Crystal & System & Method & Remark & ¹⁷O quadrupolar coupling constant C_Q [MHz] \\
\hline
amorphous InGaZnO4 & O atom (bonded to 1 In, 2 Ga and 1 Zn; 3.66 Å from the defect) at interstitial H (charge -1; as H on metal; nearest metals Zn at 1.6 Å, Ga at 1.7 Å, Zn at 3.0 Å, Zn at 3.2 Å and Ga at 3.3 Å) & LAK on r2SCAN geometries & such values missed their lab check; a learned potential made the glass; usually not the lowest form at this charge & -3.04 \\